Carbon replacing oxygen complexed with nitrogen replacing oxygen in alpha-alumina (charge -1, atom: Al with 4 O at 1.82 to 2.29 Å, 1 N at 1.83 Å and 1 C at 1.94 Å, 1.8 Å from the defect) was studied in PBEsol ΔSCF on r2SCAN geometries (remark: such values missed their lab check, which had only other elements), where its Al 2p core-level shift relative to the perfect crystal equals -1.73 eV.